First-principles data

Q: What does r²SCAN+rVV10 give for antipolar o-HfO2 (Pbca) with Sn substituted at 6.25% of the cation sites (coherent with the (111) plane of the polar phase at 0% biaxial strain, in its own most stable orientation, one SQS supercell (Hf30Sn2O64)) (remark: not checked against measurements)?
A: The energy above the polar Pca2_1 film is -17.6 meV per formula unit.

Q: What does HSE give for Pt on Ti's site in rutile TiO2 (P42/mnm) (charge +1, spin 1/2, about C1 symmetry, nucleus: Ti with 6 O at 1.82 to 2.12 Å, 2.12 Å from the atom with the most spin) (remark: hardly checked against measurements for such a metal)?
A: The isotropic part of the ⁴⁷Ti hyperfine tensor is 2.00 MHz and the dipolar hyperfine constant T for ⁴⁷Ti (A∥ = a_iso + 2T) is -0.16 MHz.

Task: estimate the DD-PBE0 on HSE06 geometries result for Ge on Al's site next to Ge on Al's site in wurtzite AlN (P63mc) (charge +1, spin 1/2, about Cs symmetry, nucleus: N with 3 Al at 1.90 to 1.91 Å and 1 Ge at 1.94 Å, 1.94 Å from the atom with the most spin, mean of 2 alike) (remark: this charge is never the stable one).
Answer: ¹⁴N Fermi contact hyperfine constant 36.7 MHz, ¹⁴N anisotropic hyperfine constant b (A∥ = a + 2b) 2.98 MHz, CQ(¹⁴N) 1.69 MHz and net unpaired spin inside the atomic Voronoi polyhedron 0.067 electrons

Q: What does r²SCAN+rVV10 give for the band of the rock of CH3 bonded to N (mixed with the rock of CH3 bonded to C; the 3rd highest in wavenumber of 3 such; 2 modes per cell) at the reacting site after the step Hf(NEtMe)4 → Hf(NEtMe)3* + NEtMe* on pristine (0001) face of beta-Si3N4 (1.5 nm² per periodic cell) (remark: such values missed their lab check in r2SCAN+rVV10; the product may have lower forms)?
A: The harmonic wave number of the lowest-energy mode in the band is 1066 cm^-1 and the harmonic wave number of the uppermost mode in the band is 1095 cm^-1.